First-principles data

## ordered Ga0.4Al0.6As(11-20) slab in No. 8, 6.0 Å film
r2SCAN results
E_vac − E_VBM: 5.50 eV

## VWCN in R3m, (11-20) surface, 9.0 Å film
PBEsol results
density of states N(E) averaged over approximately EF ± 0.2 eV: 0.569 states/eV per atom

## niobium nitride (NbN) in No. 109, (110) surface plane, 7.2 Å film
PBE results
mean NN distance: 2.140 Å
slab thickness between the outermost nuclei: 6.056 Å
minimum distance between any two atoms: 2.101 Å

## ordered Sn0.5Si2.5N4 in No. 6, nitrogen-site oxygen (site 4 of 8), 12.5% O
r2SCAN results
computed largest gap near EF: 1.026 eV
computed energy of the lowest unoccupied state relative to the highest occupied state: 0.000 eV

## ordered Hf0.75Zr0.25O2 in No. 25, oxygen-site chlorine (site 6 of 6), 1 in 16
PBE results
substitution energy E_sub: 5.11 eV

## ordered Mg0.5Hg0.5I2 in No. 11, two-dimensional crystal, 2 layers
PBE+D3(BJ) results
E_vac − E_VBM: 6.14 eV

## Ti3Ta2NbC6(100) slab in No. 12, 4.7 Å film
r2SCAN results
computed bandgap energy: 0.00 eV

## Sb2Ge3O9, germanium-site silicon in a sheet, 1 in 6
WC results
computed largest gap near EF: 4.152 eV
computed energy of the lowest unoccupied state relative to the highest occupied state: 4.152 eV

## lithium iodide (LiI), (110)-oriented film, about 11 Å thick, with Br for the outermost I
PBE+D3(BJ)+SOC results
electron affinity (EA): 1.60 eV

## FeCoNi2 in Pmmm, (110) surface, 6.0 Å film
PBEsol results
density of states N(E) averaged over approximately EF ± 0.2 eV: 1.049 states/eV per atom
DOS spin polarization near EF: -64.95 %
largest single-site spin moment (m_max): 2.813 μ_B

## Ta2NbN3 in No. 143
optB88-vdW results
density of states N(E) averaged over approximately EF ± 0.4 eV: 0.112 states/eV per atom

## cobalt aluminide (CoAl) in No. 194, (10-10) surface plane, 4.6 Å film
PET-OMat-S (machine-learned potential) results
remark: doubtful: the cells may differ in a second way, such as a distortion that only some of them made, so their differences needn't come from the stated change
surface energy γ: 1.22 J/m^2